According to HISS, a Ga dangling bond (backed by two As and one O) near the interface of Al2O3 on cation-terminated In0.5Ga0.5As(001) (0.5 Å into the In0.5Ga0.5As from interface 2, the lower cation-terminated (001) face of In0.5Ga0.5As against Al2O3, total charge 0, reaction: Ga-F + H2O → Ga-OH + HF) (remark: one path at one site in one model; an end point may not be fully relaxed; the climb out of an intermediate well exceeds this barrier; more than one step, with one saddle converged; the path dips below its start; not checked against measurements) has an activation energy of the forward reaction of 0.50 eV.